DFT results

HSE06 at r2SCAN's lattice gives interstitial O complexed with substitutional N (O_i–N_Si) in diamond cubic silicon (charge +1, Cs symmetry, local vibrational mode: the highest of 3, an asymmetric Si-O-Si stretch) an ω_harm (64-site cell, 1 k-point) of 1112 1/cm.
RPBE at r2SCAN's lattice predicts that the O self-interstitial (O_i) in alpha-quartz silicon dioxide (space group P3_221, No. 154) (charge 0, C1 symmetry, local vibrational mode: the highest of 2, in a phonon gap) (remark: its lab check passed, but had no case like this) has a mode frequency (harmonic) of 953 1/cm.